Simulation summary

BaCa2Si3O9 (P-1) (at 600 K) was studied in r²SCAN, where its lattice thermal conductivity equals 1.5 W/m·K, its lattice thermal conductivity without isotope scattering equals 1.5 W/m·K, its lattice thermal conductivity at a grain size of 100 nm equals 1.4 W/m·K, its lattice component of thermal diffusivity equals 0.55 mm²/s, its constant-volume heat capacity equals 2.76 MJ/(m³ K) and its heat-capacity-weighted mean anharmonic linewidth relative to frequency (%) equals 4.3. Within r²SCAN, ZrRhCu2 (I4/mmm) is found to have a high-energy cut-off of the phonon spectrum of 30 meV. Within r2SCAN and r2SCAN+rVV10, InSeF (C2/m) is found to have a frequency of the highest polar LO mode of 454 cm⁻¹. Within r2SCAN+U, CrV(PO4)2F2 (P-1) (at 300 K) is found to have a lattice thermal conductivity of 9.5 W/m·K, a lattice thermal conductivity without isotope scattering of 9.5 W/m·K, a lattice thermal conductivity at a grain size of 100 nm of 6.8 W/m·K, a lattice component of thermal diffusivity of 4.0 mm²/s, a constant-volume heat capacity of 2.37 MJ/(m³ K) and a heat-capacity-weighted mean anharmonic linewidth relative to frequency (%) of 1.3. Within r²SCAN, Cu2HgO4 (I4_1/amd) (remark: without LO-TO splitting) is found to have an ω_max(Γ) of 649 cm⁻¹. Within r2SCAN+rVV10 and r2SCAN, Ag2HgGeTe3S (Cm) is found to have a largest longitudinal piezoelectric stress constant of 0.85 C m⁻², a maximum d33 over all directions of 50.0 pC/N, a largest shear piezoelectric strain coefficient of 72.6 pC/N, a magnitude of dh of 9.7 pC/N, a highest longitudinal piezoelectric coefficient g of 281 mV m/N and a max. thickness-mode k² of 11.0 %. Within r²SCAN, Ba4InSbO8 (Cmmm) (at 600 K) is found to have a lattice thermal conductivity along the a axis of 1.9 W/m·K, a b-axis lattice thermal conductivity of 1.6 W/m·K and a phonon thermal conductivity parallel to c of 1.9 W/m·K. RbCaAs (P4/nmm) (at 300 K) was studied in r2SCAN+rVV10, where its frequency at 50% cumulative lattice thermal conductivity for 100 nm grains equals 74 cm⁻¹ and its frequency at 90% cumulative lattice thermal conductivity for 100 nm grains equals 205 cm⁻¹.